Computed values

aluminum substituting for copper at the Σ5 (310)[001] symmetric tilt grain boundary in θ-CuAl2 (one antisite atom per 0.91 nm²) was studied in DFT-r2SCAN (remark: not checked against measurements), where its segregation energy at the most stable site, relative to a substitutional site in bulk CuAl2 (negative = favorable segregation) equals -0.03 eV.